Computed values

| Formula | Symmetry | Functional | Result |
|---|---|---|---|
| trigonal CsCrVCl₆ (cesium chromium vanadium chloride) | #156 | r²SCAN+rVV10 | D_calc 2.90 g/cc; energy of cohesion 3.77 eV/atom |
| orthorhombic LiMgVO₄ (lithium magnesium vanadium oxide) | #63 | r²SCAN+rVV10 | shear elastic modulus 62 GPa; tensile modulus 155 GPa |